hafnium scandium arsenide (Hf₃ScAs₂) (P4̄m2)
functional: SevenNet-0 (machine-learned potential)
energy of mixing from Sc2As and Hf2As in the P4/nmm structure: 19.13 meV/atom